According to WC, Cs2RbKF4 (space group P2/m) (remark: doubtful) has a harmonic average of the effective mass of holes over crystal directions of 2.690 m_e.